Calculated properties

DFT (r2SCAN) predicts that MgHfNi4 (F-43m, cubic) (-3.6% (001) biaxial strain, out-of-plane dimension fixed) has a calculated Eg of 0.0 eV.